| Compound | Space group | Functional | 44 component of the elastic stiffness tensor in Voigt notation [GPa] | 55 component of the elastic stiffness tensor in Voigt notation [GPa] | 66 component of the elastic stiffness tensor in Voigt notation [GPa] | 14 component of the elastic stiffness tensor in Voigt notation [GPa] | 15 component of the elastic stiffness tensor in Voigt notation [GPa] | 16 component of the elastic stiffness tensor in Voigt notation [GPa] |
|---|---|---|---|---|---|---|---|---|
| Cr5O2(PO4)2 | P-1, no. 2 | r2SCAN+U | 60.1 | 43.4 | 53.1 | -4.3 | -28.4 | 20.8 |